{"formula": "Si4O5N2 on Si(001)", "case": "Si dangling bond (backed by three Si, a centre of the Pb family) with added SH near the interface, 0.9 Å into the Si from interface 1", "xc": "TASK", "remark": "one site in one model; one charge is only metastable; a lower structure may be missing; the passivant also bonds to other atoms; the same calculation in HSE06 missed its lab check", "ε(+1/0) − E_VBM, Si [eV]": -1.83}
{"formula": "O_i in the interfacial region of Si2N2O on Si(001)", "case": "z = 4.4 Å into a-Si2N2O (z = 0 at interface 1), nearest bonded atoms 2 Si at q = 0 and 3 Si at q = -2", "xc": "HSE06", "remark": "one site in one model; one charge is only metastable; includes a wider rearrangement of the stack; this method missed its lab check", "ε(0/-1) − E_VBM, Si [eV]": 2.68, "EC − Et (0/-1, Si) [eV]": -1.56, "(0/-1) charge transition level above the VBM of amorphous Si2N2O [eV]": 4.34, "depth of the (0/-1) defect level below the conduction band edge of amorphous Si2N2O [eV]": 0.67}
{"formula": "a Si dangling bond (backed by three Si) with N in place of the Si near the interface of SiO2 on Si(001)", "case": "0.8 Å into the Si from interface 2", "xc": "HISS", "remark": "one site in one model; the same calculation in HSE06 missed its lab check", "ε(0/-1) − E_VBM, Si [eV]": 1.40}
{"formula": "O vacancy with added H near the interface of HfO2/SiO2 on Si(001) (model 2)", "case": "a-SiO2 region, 2.6 Å from interface 1 (top face of Si(001) facing SiO2)", "xc": "r²SCAN", "remark": "one site in one model; one charge is only metastable; the same calculation in HSE06 missed its lab check", "ε(+1/0) − E_VBM, Si [eV]": -0.01}